crystal  space group  case  method  C offset from the closest perfect-lattice Al site [Å]
Ru2Al3  I4/mmm  C at a vacancy of Al near Al on Ru's site  r2SCAN  0.90